DFT results

| compound | space group | functional | remark | electron effective mass [electron masses] |
|---|---|---|---|---|
| B2CdO6Ti | R-3 | GAM | - | 2.55 |
| B2GeMgO6 | R-3 | DFT (r2SCAN) | - | 1.05 |
| potassium lithium selenide KLiSe | Pnma | optPBE-vdW | - | 0.28 |
| Mg3PbSe4 | Pmmm | DFT (r2SCAN) | - | 0.31 |
| BrC2N2Na | C2/m | hybrid DFT (HSE06) | - | 0.92 |
| Cs2F2H4K3Na | C2 | mTASK | - | 0.82 |
| ZrSn2S5Se | Cm | SCAN+rVV10 | - | 0.91 |
| BBaTe3 | P1 | DFT-PBEsol | - | 0.89 |
| CdMg4SSe4 | Imm2 | DFT-PBEsol | - | 0.18 |
| GeN4SiZn2 | I-42m | MVS | - | 0.27 |
| H2Sr2Te | I4/mmm | LMBJ | doubtful | 0.50 |
| FrK2I2Cl | Cm | DFT-PBEsol | - | 0.34 |
| ZrSnPtS6 | P3m1 | optB88-vdW | - | 0.54 |
| Cs2NaTaTe2Se2 | C2 | TM | - | 0.80 |
| cesium thallium zirconium bromide CsTlZrBr6 | R3 | mTASK | - | 2.02 |
| Sc2InAlN4 | Cmmm | DFT (LDA) | doubtful | 0.26 |
| Br3Cl2IRh2 | P1 | r²SCAN+D3(BJ) | - | 1.20 |
| indium tin selenide In2SnSe5 | P1 | DFT-PBEsol | - | 0.14 |
| K2PSbSn2 | P3m1 | DFT (r2SCAN) | - | 0.24 |
| copper silver aluminum oxide CuAg2Al3O6 | C2/m | DFT-PBEsol | - | 0.56 |
| Al2AsGaP2 | I-4m2 | DFT (r2SCAN) | doubtful | 0.34 |
| bismuth gold telluride BiAuTe2 | R-3m | OFR2 | - | 0.19 |
| Na-Ca-Bi compound NaCaBi | F-43m | DFT-PBEsol | - | 0.12 |
| zirconium palladium bismuth arsenide Zr3Pd4Bi2As2 | I-42m | r²SCAN+SOC | - | 0.27 |